amorphous Ta74Zr21Si5 oxide | r2SCAN+rVV10 (remark: a learned potential made the glass) | minimum thermal conductivity at 300 K (Cahill-Pohl model): 0.77 W m⁻¹ K⁻¹ | κ_min (Cahill-Pohl, high-T limit): 0.83 W m⁻¹ K⁻¹ | longitudinal acoustic (LA) sound velocity vLA: 4.09 km/s | transverse sound speed cT: 2.24 km/s
amorphous As27Ge19Te40Se14 | r2SCAN+rVV10 (remark: a learned potential made the glass) | specific heat capacity in the harmonic approximation at 100 K: 0.192 J g⁻¹ K⁻¹ | specific heat capacity in the harmonic approximation at 150 K: 0.223 J g⁻¹ K⁻¹ | specific heat capacity in the harmonic approximation at 200 K: 0.237 J g⁻¹ K⁻¹ | specific heat capacity in the harmonic approximation at 250 K: 0.244 J g⁻¹ K⁻¹ | specific heat capacity in the harmonic approximation at 300 K: 0.249 J g⁻¹ K⁻¹ | specific heat capacity in the harmonic approximation at 400 K: 0.253 J g⁻¹ K⁻¹
a-Al0.51Sr0.29Si0.2O1.46 | HSE06 (remark: a learned potential made the glass) | calculated electronic gap counting tail states: 4.970 eV
amorphous GeTe4 | r2SCAN+rVV10 (remark: a learned potential made the glass) | average BEC of Ge: 2.12 e | average BEC of Te: -0.53 e
a-Y0.29Hf0.28Al0.25La0.18O1.64 | r2SCAN+rVV10 (remark: a learned potential made the glass) | ε∞: 3.83 | total static dielectric constant: 19.4
a-Bi0.59Nb0.41O1.91 | r2SCAN+rVV10 (remark: a learned potential made the glass) | ε∞: 5.00 | total static dielectric constant: 32.6
amorphous Hf51Al49 oxynitride with 12% N | r2SCAN+rVV10 (remark: a learned potential made the glass) | minimum thermal conductivity at 300 K (Cahill-Pohl model): 1.1 W m⁻¹ K⁻¹ | κ_min (Cahill-Pohl, high-T limit): 1.3 W m⁻¹ K⁻¹ | longitudinal acoustic (LA) sound velocity vLA: 5.54 km/s | transverse sound speed cT: 2.93 km/s
amorphous silicon aluminum oxynitride (Si0.69Al0.31O1.658N0.125) | r2SCAN with HSE06's shift (remark: a learned potential made the glass) | calculated E_Tauc: 6.319 eV | n(633 nm): 1.552